DFT results

compound, space group, case, theory, remark, "change in relaxed work of separation per Nb atom (bulk-to-surface segregation energy, negative if embrittling) [eV]", "relaxed (W_sep − W_sep,pure)/W_sep,pure [%]"
Al, Fm-3m, "cleavage through a sheet of Nb on Al sites in the (111) plane, 3.63 Nb per nm² or 1 per 4 primitive cells of the plane, neutral cell, cut between atomic planes 2.30 Å apart", RPBE on rescaled r2SCAN geometries, the same calculation in r2SCAN missed its lab check, 0.37, 13.6